A neutral v_V center in VNi3Al2 (space group #123) (V-rich) was studied in DFT (r2SCAN) (remark: ends as Ni on V's site beside a vacancy of Ni), where its unrelaxed E_form equals 2.48 eV and its variation of the total magnetic moment equals 2.8 μB.

Within DFT (r2SCAN), a neutral V_Al center in SrPt2ZnAl (space group #119) (Al-rich) is found to have an unrelaxed E_form of 2.54 eV and a variation of the total magnetic moment of 0.0 μB.